DFT results

PBEsol run on M'-fergusonite ErTaO4 finished: mean distance from the Er site to its 6 nearest neighbours = 2.293 Å